Simulation summary

trigonal Be7MgS5Se3 (space group P3m1) by r2SCAN+rVV10 -> volume 16.3 Å³ per atom
monoclinic Sn2Ca4S3O5 (space group Pm), +0.5% biaxial strain in the (001) plane by r2SCAN meta-GGA -> volume 17.6 Å³ per atom
SnClF3 (space group Cmcm), at 3 GPa by MACE-MPA-0+D3(BJ) (machine-learned potential) -> volume 17.6 Å³ per atom
orthorhombic C2H6Br5SeTa (space group Cmc2_1), at 1 GPa by rVV10 -> volume 18.4 Å³ per atom
tetragonal ULi4O5 (space group I4/m) by HSE06 hybrid DFT -> volume 9.9 Å³ per atom
orthorhombic Mg2CaS3 (space group Immm) by PET-OMAD-S (machine-learned potential) -> volume 19.1 Å³ per atom
Ca2TiRh3 (space group R-3m), +3.6% biaxial strain in the (11-20) plane by r2SCAN meta-GGA -> volume 19.0 Å³ per atom
monoclinic Al3Ta2 (space group C2/m) by r2SCAN meta-GGA -> volume 16.4 Å³ per atom
cubic SnPt2Cr (space group Fm-3m) by MACE-MPA-0 (machine-learned potential) (remark: not the ground state) -> volume 17.2 Å³ per atom
1T-ZrTe2 (space group P-3m1), +0.8% uniaxial strain along [1-100] by r2SCAN+D3(BJ) -> volume 30.8 Å³ per atom
tetragonal PbTaY (space group P4/nmm) by GGA-PBEsol -> volume 23.7 Å³ per atom
ZrAg5 (space group P4/mmm) by DFT-LDA -> volume 16.8 Å³ per atom
γ-N by HSE06+D3 (remark: doubtful: two programs disagree under rev-vdW-DF2) -> volume 21.0 Å³ per atom
InGa3As3Sb (space group P3m1) by BEEF-vdW -> volume 27.3 Å³ per atom
Ga3TeSe2 (space group C2/m) by rev-vdW-DF2 -> volume 26.9 Å³ per atom
RbVN2 (space group Fd-3m) by SG4 -> volume 17.4 Å³ per atom